{"compound": "RhSi", "space_group": "Pnma", "system": "Sb migration by the interstitial mechanism, axes b < a < c", "method": "PBEsol on r2SCAN geometries", "remark": "not checked against measurements", "migration barrier E_m (∥ [010]) [eV]": 2.62, "migration barrier within the (100) plane [eV]": 2.71, "barrier to long-range 3D migration [eV]": 2.89, "solution energy at the highest saddle point, relative to bulk Sb [eV]": 6.39}
{"compound": "the reaction Al(CH3CH(CH2)CH3)F* → AlF* + CH3CH(CH2)CH3* on Al-terminated D023-ZrAl3(110)", "method": "optB88-vdW//rev-vdW-DF2", "remark": "the same calculation in rev-vdW-DF2 missed its lab check", "E_TS − E_IS, with the adsorbed reactant as initial state [eV]": 0.65}
{"compound": "a 4-atom Bi cluster on bare NiAl(110)", "system": "unreacted with the surface", "method": "RPBE", "remark": "the same calculation in r2SCAN+rVV10 missed its lab check", "E_upright/heaped − E_flat [eV]": 2.36}
{"compound": "otherwise clean Ge(001)-2×1", "system": "reaction GeH2* → GeH* + H* (decomposition of an adsorbed fragment; the group's H moves to a surface Ge atom that is bonded to its site) bridging neighbouring atoms of two dimers in one row (Ge and Ge), 2.56 nm² cell", "method": "RPBE//r2SCAN+rVV10", "remark": "not checked against measurements; other bonds change too; the surface rearranged as it relaxed", "ΔE_rxn [eV]": -0.34}
{"compound": "gas-phase dissociative ionization e⁻ + Mg(OiPr)2 → Mg(OiPr)⁺ (rearranged) + OiPr + 2 e⁻", "method": "PBE0-D3(BJ)//ωB97X-D3(BJ)", "remark": "not checked against measurements", "E_th (thermochemical, 0 K) [eV]": 10.99}
{"compound": "m-HfO2", "system": "complex formed by an In-for-Hf substitution and an Al-for-Hf substitution, charge -2, atom: O with 1 Al at 1.86 Å, 1 Hf at 2.08 Å and 1 In at 2.16 Å, 1.9 Å from the defect", "method": "HSE06 ΔSCF on r2SCAN geometries", "remark": "such values missed their lab check", "O 1s XPS chemical shift vs. the equivalent site in the defect-free crystal [eV]": -0.93, "O 1s XPS chemical shift vs. the mean of all oxygen sites in the defect-free crystal [eV]": -1.19}
{"compound": "amorphous multicomponent oxide with In, Ga and Zn cations in a mole ratio of 2:3:1", "system": "O atom (neighbours Ga at 1.84 Å (which has 4 O), Ga at 1.86 Å (4 O), Zn at 2.01 Å (5 O)), undefected host, quenched structure no. 3", "method": "HSE06 ΔSCF on r2SCAN geometries", "remark": "not checked against measurements; a learned potential made the glass", "E_B(O 1s) − ⟨E_B(O 1s, defect-free film)⟩ [eV]": -0.03}
{"compound": "ordered Hf0.5Zr0.5O2", "space_group": "Pc, monoclinic", "system": "complex formed by a Sr-for-Hf substitution and a Si-for-Hf substitution, polar orthorhombic phase, Hf and Zr in alternate (001) planes, charge -1, spin 1/2, about C1 symmetry, nucleus: O with 2 Hf at 2.07 to 2.12 Å and 1 Zr at 2.15 Å, 2.56 Å from the atom with the most spin", "method": "HSE06", "remark": "this charge is never the stable one", "l = 1 component of the spin population in the atom's PAW sphere [electrons]": 0.037}
{"compound": "V_O containing one H in amorphous In_1Ga_1Mg_1O_x", "system": "site-averaged", "method": "DD-PBE0", "remark": "a learned potential made the glass; not checked against measurements; some of its traps are shallow in r2SCAN, and may ionise in a larger cell", "E_c − ε(+/−) [eV]": 0.18, "energy of the conduction band minimum relative to the (+1/-1) transition level, after any downhill hop at each charge [eV]": 0.06}
{"compound": "polar orthorhombic (Pca21) ZrO2 with Y on 3.12% of the cation sites, Gd on 3.12% of the cation sites and compensating vacancies on 1.56% of the O sites", "system": "stress-free, one quasi-random Zr30YGdO63 cell", "method": "LDA", "remark": "not checked against measurements", "⟨ε_∞⟩": 5.41}
{"compound": "monoclinic ZrO2, space group P21/c, with Ca on 6.25% and Ta on 12.5% of cation sites", "system": "fully relaxed, single Zr26Ta4Ca2O64 SQS", "method": "HSE06 on r2SCAN+rVV10 geometries", "remark": "not checked against measurements", "shift of the highest occupied level from its position in the polar Pca2_1 phase, using anion alignment [eV]": -0.05, "conduction band minimum relative to that of the polar Pca21 phase (aligned at the anions) [eV]": -0.14}
{"compound": "amorphous In-Ga-Zn oxide (In:Ga:Zn = 1:4:1)", "system": "Ga atom (bonded to 4 O; 2.99 Å from the defect) at interstitial H (charge -1; as H on metal; nearest metals Ga at 1.8 Å, In at 1.9 Å, Ga at 2.8 Å, Ga at 3.0 Å and Zn at 3.2 Å)", "method": "LAK on r2SCAN geometries", "remark": "such values missed their lab check; a learned potential made the glass; usually not the lowest form at this charge", "⁷¹Ga NMR quadrupolar coupling parameter C_Q [MHz]": 15.0}
{"compound": "amorphous In-Ga oxide (In:Ga = 1:1)", "system": "O atom (bonded to 3 In and 1 Ga; 3.74 Å from the defect) at an O vacancy (charge +2; the missing O was bonded to 3 In; nearest metals In at 2.7 Å, In at 2.7 Å, Ga at 2.8 Å, In at 2.9 Å and In at 3.2 Å)", "method": "HSE06 on r2SCAN geometries", "remark": "such values missed their lab check; a learned potential made the glass", "oxygen-17 quadrupolar coupling C_Q [MHz]": 2.23}
{"compound": "anatase TiO2", "space_group": "I41/amd, tetragonal", "system": "Co-for-Ti substitution, N↑ − N↓ equivalent to 1 μB at q = 0 and 2 μB at q = -1, higher-lying local minimum at q = -1", "method": "HSE06", "remark": "the same atoms are lower as another defect; a lower electronic state was found", "ε(0/−) − E_v [eV]": 1.38, "E_c − ε(0/−) [eV]": 2.29}
{"compound": "YAG (Y3Al5O12)", "space_group": "Ia-3d, cubic", "system": "P-for-O substitution, chemical potentials referenced to the elemental phases", "method": "HSE06", "remark": "an unsure finite-size correction; not checked against measurements", "formation energy (charge +7, Fermi level at VBM) [eV]": -8.48}
{"compound": "gas-phase oxygen transfer IrCp + N2O → IrOCp + N2", "method": "r2SCAN-D4//ωB97X-D3(BJ)", "remark": "the same calculation in ωB97M-V missed its lab check on activation energies; strong spin-orbit coupling is left out", "activation enthalpy at 298 K relative to the separated reactants on the triplet surface [kJ mol⁻¹]": -139.3}
{"compound": "wurtzite-structured ZnO(0001) thin film with zirconium (0001) top and bottom electrodes shorted together", "system": "8 cation monolayers, hcp Zr strained to match the film in-plane, single-domain", "method": "RPBE on r2SCAN+rVV10 geometries", "remark": "the same calculation in r2SCAN+rVV10 missed its lab check; an interface reacted; sensitive to the k-mesh; a band edge is near the Fermi level in r2SCAN+rVV10, so carriers may spill into the film; includes any change in the interface's bonding", "electron barrier with polarization pointing away from the electrode minus that with it pointing toward the electrode [eV]": 0.07}
{"compound": "wet-chemical oxidation by H2O2 with added F⁻ of the Si-C bond of Si(OH)F2-CH2SiH3, a molecular cluster representing SiC or SiCO, in water", "system": "nonconcerted oxidation, 3 additional explicit H₂O, 1 M preformed etchant complex", "method": "ωB97M-V/SMD//B3LYP-D4", "remark": "this method missed its lab check; probably too high, as this functional overestimates saddles with a long O-O bond", "activation free energy at 25 °C (largest rise from the reactants or any earlier minimum) [kJ mol⁻¹]": 124.9, "log10 of the pseudo-first-order Eyring rate constant per bond in s⁻¹ at 25 °C and 1 mol/L preassociated etchant": -9.1}
{"compound": "barium-doped HfO2, antipolar orthorhombic phase (Pbca), 6.25% of cation sites doped, 3.12% of oxygen sites vacant as compensation", "system": "epitaxially strained to the (111) plane of the polar phase at -2% biaxial strain, in its own lowest-energy orientation, single Hf30Ba2O62 SQS", "method": "r2SCAN+rVV10", "volume per cation site [Å³]": 32.99, "mean in-plane stress (tensile positive) [GPa]": -6.1}
{"compound": "reaction Ir(hfac)(CO)2* + O* → Ir(CO)2* + CF3C(O)2CHC(CF3)O* on Ir(100)", "system": "hfac: hexafluoroacetylacetonate", "method": "r2SCAN+rVV10//rev-vdW-DF2", "remark": "this method puts whole depositions too far uphill", "reaction energy for separately adsorbed reactants and products [eV]": -0.21}
{"compound": "bulk GaP (F-43m) in which 3.12% of the gallium sites are occupied by thallium (impurity density 7.7×10²⁰ cm⁻³)", "system": "neutral dopants in a periodic supercell, undoped r2SCAN lattice parameters, without SOC", "method": "HSE06 on r2SCAN geometries", "remark": "not checked against measurements", "number of mobile carriers per dopant in the bands of the host": 0.00, "calculated forbidden energy gap of the dopant-free host [eV]": 2.262, "energy separation of filled and empty bands in the doped crystal at the calculated k-points [eV]": 2.227}
{"compound": "amorphous Ga-Zn oxide (Ga:Zn = 1:5)", "system": "Zn atom (with a share of the trapped electrons; neighbours O at 1.79, 1.83 and 2.50 Å; nearest metal Zn at 2.81 Å; 2.21 Å from the defect) at an O vacancy (charge 0; the missing O was bonded to 1 Ga and 2 Zn; nearest metals Ga at 1.5 Å, Zn at 1.5 Å, Zn at 2.2 Å, Zn at 3.2 Å and Zn at 3.6 Å)", "method": "r²SCAN", "remark": "such values missed their lab check; a learned potential made the glass", "⁶⁷Zn NMR quadrupolar coupling parameter C_Q [MHz]": -56.9, "asymmetry η_Q of the quadrupole coupling tensor": 0.03}
{"compound": "ordered inverse spinel Zn2SnO4", "space_group": "P4122, tetragonal", "system": "Mo-for-Zn substitution, substitutional site 4a, coordination number 6 with O ligands, mean bond length at the site 2.13 Å", "method": "HSE06", "distance between Mo and its nearest neighbor O in the +4 charge state [Å]": 1.78, "off-centre displacement of the Mo atom at charge +4 [Å]": 0.16, "distance between Mo and its nearest neighbor O in the +3 charge state [Å]": 1.91, "off-centre displacement of the Mo atom at charge +3 [Å]": 0.04, "distance between Mo and its nearest neighbor O in the +2 charge state [Å]": 1.98, "off-centre displacement of the Mo atom at charge +2 [Å]": 0.03}
{"compound": "CoCl2(10-14) slab with one more CoCl2 unit", "system": "reaction Co* + Cl* + HNMe2(g) → Co(NMe2)* + HCl(g) at the added Co atom (originally bonded to 4 Cl), 1.49 nm² surface cell", "method": "RPBE//r2SCAN+rVV10", "remark": "not checked against measurements; its electronic state is in doubt", "reaction energy for uptake of the ligand [eV]": 0.59}